Calculated properties

DFT-r2SCAN gives Sr2LaScO5 (space group P1) an enthalpy of formation of -3.4 eV per atom.